Simulation summary

Task: estimate the rSCAN result for cubic K2SnCl6 (Fm-3m, #225) (remark: doubtful: it includes the strain energy of another functional's geometry).
Answer: energy difference ΔE with respect to the P4/mnc phase 4.83 meV per atom